DFT results

HSE06 run on FePt5 in P4/mmm, (110) surface, 5.8 Å film finished: magnetic moment = 0.71 μB per atom
HISS run on tetragonal AlCo4Ga3 in P4/mmm finished: computed band gap = 0.00 eV
r2SCAN run on orthorhombic Al3IrPt2 in Fmmm, Al-site Ge (next to 4 Al, 2 Ir and 6 Pt), 1/12 substitution finished: lattice constant a = 5.680 Å, lattice constant b = 5.681 Å, lattice constant c = 21.28 Å, mean distance from the doped site to its 12 nearest neighbours = 2.759 Å, change in volume per atom = 0.971 %
PBEsol run on tetragonal LaSiZn3 in I4mm finished: formation energy = -0.48 eV per atom
SevenNet-l3i5 (machine-learned potential) run on rhombohedral AlLuMgO4 in R3m (remark: without LO-TO splitting) finished: highest zone-center phonon = 714 cm⁻¹
SevenNet-l3i5 (machine-learned potential) run on tetragonal HfN5NbZr3 in I4mm, N-site Se (next to 4 Hf, 1 Nb and 1 Zr), 1/25 substitution finished: substitution energy = 3.14 eV
Stillinger-Weber (force field) run on monoclinic HgSe2Te2Zn3 in Cm finished: transverse speed of sound in a polycrystal = 1.994 km/s, elastic Debye temperature = 222.2 K
r²SCAN+SOC run on cubic AgMgSn in F-43m, (110) face, 9.1 Å thick layer (remark: doubtful: it includes the strain energy of another functional's geometry) finished: surface energy = 0.86 J/m²
r2SCAN run on trigonal Pb2SSc6 in P-3m1 finished: formation energy = -0.73 eV per atom
GFN1-xTB (tight binding) run on Si in Ia-3, Bi substituting for Si, 6.25% Bi finished: computed gap between filled and empty levels = 0.000 eV
MACE-MPA-0 (machine-learned potential) run on hexagonal CuIn5Ni6 in P-6m2, In-site Cd (site 2 of 4), 1/15 substitution finished: substitution energy = 0.41 eV
r2SCAN run on orthorhombic InPoRb in Cmcm, (110) face, 8.9 Å thick layer finished: surface energy = 0.36 J/m²
r2SCAN run on tetragonal Ag2BaInMg in I-4m2, Ba-site Cs, 1/5 substitution finished: lattice constant a = 4.611 Å, lattice constant c = 12.69 Å, mean distance from the doped site to its 16 nearest neighbours = 3.774 Å, change in volume per atom = 1.453 %
r2SCAN run on monoclinic Cd4SSe3 in Pm, neutral antisite Se on the Cd sublattice (site 5 of 8), 32-atom host supercell finished: computed widest gap near the Fermi level = 0.883 eV, computed gap between filled and empty levels = 0.883 eV
PBEsol run on monoclinic FeLiO4Si in Pc, Li-site Ni, 1/4 substitution finished: net spin moment of the cell = 21 μB, largest spin moment on one atom = 3.692 μB
PBEsol run on hexagonal EuHgPb in P6_3mc, (10-10) face, 4.3 Å thick layer finished: mean distance to the nearest neighbour = 3.016 Å, distance between the film's outermost nuclei = 3.197 Å, shortest distance between two atoms = 2.873 Å
PBEsol run on tetragonal Li3O4U in I4/mmm, (100) face, 11.1 Å thick layer finished: largest spin moment on one atom = 0.908 μB
r²SCAN+rVV10 run on triclinic S2Sc3Te2 in P-1, S-site Se, 1/10 substitution finished: density of states within about 0.4 eV of the Fermi level = 0.329 states/eV per atom
MACE-MPA-0 (machine-learned potential) run on Ir2In3 in P-3m1 (remark: without LO-TO splitting) finished: highest zone-center phonon = 168 cm⁻¹
HSE06 run on triclinic CdCsLiO2 in P-1, (010) face, 5.6 Å thick layer finished: mean distance to the nearest neighbour = 2.169 Å, distance between the film's outermost nuclei = 3.821 Å, shortest distance between two atoms = 1.911 Å
GAM run on Ag2CdGeSe3Te in Cm, (010) surface, 4.2 Å film finished: electron affinity = 3.71 eV
rMGGAC run on trigonal CoH2O2 in P-3m1, 2D form, 3-layer slab (remark: doubtful: the run may have ended in a false, metastable or unconverged electronic or spin state) finished: density of states within about 0.2 eV of the Fermi level = 0.942 states/eV per atom
r2SCAN run on TmFe4Cu3O12 in Im-3, neutral H interstitial, 40-atom cell (remark: doubtful) finished: net spin moment of the cell = 29.31 μB
HSE06 run on monazite-type O4PbSe, (001) face, 7.0 Å thick layer finished: electron affinity = 3.50 eV